PdNi3Si4 in Pm, no. 6 | DFT-PBEsol | average of the 6 shortest interatomic distances from the Pd site 2.449 Å